Calculated properties

Within r2SCAN+rVV10, the reaction SiMe3(NMe2) → C5H14NSi* + H* (by C-H scission; SiMe3(NMe2) = (dimethylamino)trimethylsilane) on clean Cu(110) (supercell area of 1.08 nm²) (remark: not checked against measurements) is found to have an energy of the adsorbed products relative to the separated reactants, with surface annealing of -1.37 eV.

the reaction CoCp(CO)2* + H* → Co(CO)2* + CpH* on Co/Si-terminated CoSi(100) was studied in optB88-vdW//rev-vdW-DF2 (remark: this method puts whole depositions too far uphill), where its Δ_rE for separately adsorbed species equals -0.53 eV.

AlH2(CH3) dissociation into AlH2 and CH3 on the Al-terminated (110) surface of γ-TiAl was studied in rev-vdW-DF2 (remark: this method puts whole depositions too far uphill), where its Δ_rE for separately adsorbed species equals 0.55 eV.

Within rev-vdW-DF2, PF3* → PF2* + F* on the Si-terminated NiSi2(111) surface (remark: not checked against measurements) is found to have a Δ_rE for separately adsorbed species of -0.93 eV.